HISS gives monoclinic Al<sub>3</sub>GaP<sub>3</sub>Sb (#8) an electron effective mass of 0.22 electron masses. DFT-PBEsol gives triclinic In<sub>2</sub>S<sub>2</sub>Te<sub>2</sub>Zn (#1) a hole mass (harmonic mean over directions) of 0.217 m_e, a shear modulus (Hill average) of 17.71 GPa, a Young's modulus (Hill average) of 45.04 GPa, a highest zone-centre vibration of the computed cell of 296.2 cm⁻¹, a Poisson's ratio (Hill average) of 0.272 and a longitudinal speed of sound in a polycrystal of 3.299 km/s. DFT-HSE06 predicts that Nb6InSn (Pm-3) (-1% uniaxial strain along [001]) has a density of states within about 0.2 eV of the Fermi level of 1.131 states/eV per atom. DFT-PBEsol predicts that tetragonal Br<sub>2</sub>HTl (#140) has a formation energy of -0.66 eV per atom. DFT-r2SCAN gives cubic Al<sub>2</sub>CoCu (#225) (in the IrCuAl<sub>2</sub> lattice) a mean distance to the nearest neighbour of 2.586 Å and a mean distance from the Co site to its 8 nearest neighbours of 2.586 Å. AM05+U gives orthorhombic CdCu<sub>4</sub>O<sub>6</sub>Sr (#25) a density of states within about 0.4 eV of the Fermi level of 0.289 states/eV per atom. rSCAN gives tetragonal CuSn<sub>3</sub>Sr (#107) (in the SrCuGe<sub>3</sub> lattice) a density of states within about 0.2 eV of the Fermi level of 0.179 states/eV per atom. DFT-PBEsol gives orthorhombic AlNi<sub>4</sub>Y (#65) a formation energy of -0.52 eV per atom.